Computed values

V2MoCu in Fm-3m, #225 / r²SCAN / atomic volume 13.5 Å3/atom
ZnPbSnSe3 in P3m1 / PBEsol / theoretical energy gap 0.00 eV
Ba2SrPbSe4 in P2/m / PBEsol / atomic volume 32.0 Å3/atom
GaAl2N3 in P3m1, #156 / PBEsol on HSE06 bands+SOC / 300 K electron mobility averaged over x, y and z 514.4 cm²/(V s) / μe in the basal plane at 300 K 506.4 cm²/(V s) / mobility of electrons parallel to the c axis at T = 300 K 530.3 cm²/(V s) / electron mobility along the stress direction at 300 K 530.3 cm²/(V s) / average μe perpendicular to the stress direction at T = 300 K 506.4 cm²/(V s) / Tr(μh)/3 at T = 300 K 34.50 cm²/(V s)
Ca2ZnF6 in P-3m1, #164 / PBEsol / theoretical energy gap 5.31 eV
ScYTa2O8 in P2, #3 / HSE06 / wavenumber of the lowest-lying optical phonon at the Brillouin zone centre (negative if imaginary) 107.7 cm⁻¹
TiGeO4 in Cmmm, #65, at a pressure of 10 GPa / SCAN+rVV10 / atomic volume 9.5 Å3/atom
Pb6CdSTe6 in R3m, #160 / LDA (remark: doubtful: it includes the strain energy of another functional's geometry) / ΔHf -0.35 eV/atom
AgIn3As2Te2 in P-4m2, #115 / PET-OMAD-S (machine-learned potential) / bulk elastic modulus 47 GPa
Bi3Sb2Te in P-3m1, #164 / r²SCAN / bulk elastic modulus 55 GPa
V7Pt in Im-3m, #229 / r²SCAN / atomic volume 13.3 Å3/atom
PbGeP2 in I-42d, on the lattice of CdGeP2 / SevenNet-l3i5 (machine-learned potential) / wavenumber of the lowest-lying optical phonon at the Brillouin zone centre (negative if imaginary) -89.16 cm⁻¹
tungsten digermanide in I4/mmm, #139, -0.5% strain applied along the [110] axis / HSE06 / wavenumber of the lowest-lying optical phonon at the Brillouin zone centre (negative if imaginary) 167.0 cm⁻¹
Ti5MoCo4 in P4/mmm, #123, -1.5% (110) biaxial strain / MACE-MPA-0 (machine-learned potential) / wavenumber of the lowest-lying optical phonon at the Brillouin zone centre (negative if imaginary) 53.27 cm⁻¹
AgCuZnSiTe2Se2 in P1, #1 / PBEsol / ΔHf -0.22 eV/atom
Y4As3N in Pm-3m, #221 / PBEsol / bulk elastic modulus 92 GPa